When electrons in BaIn2As2 (P2/m) is calculated with r²SCAN with spin–orbit coupling (remark: The undoped crystal's own electrons and holes change the coefficient by 10 μV/K or more up to 10¹⁸ per cm³ at 900 K, and the second set's often at heavier doping and lower temperature too. Those values hang on the gap, and on giving electrons and holes the same relaxation time. r2SCAN usually makes a gap too narrow. HSE06 gives these bands a gap of 0.67 eV), the maximum power factor divided by relaxation time at 300 K with a Seebeck coefficient magnitude of at least 100 μV/K is 1.6 ×10¹⁰ W/(m K² s) and the maximum power factor divided by relaxation time at 600 K with a Seebeck coefficient magnitude of at least 100 μV/K is 5.6 ×10¹⁰ W/(m K² s).

When positive charge carriers (holes) in SnO (tin(II) oxide) (Pca2_1) is calculated with r²SCAN with spin–orbit coupling, the (PF/τ)_max (300 K) is 7.6 ×10¹⁰ W/(m K² s), the (PF/τ)_max (600 K) is 19 ×10¹⁰ W/(m K² s) and the (PF/τ)_max (900 K) is 32 ×10¹⁰ W/(m K² s).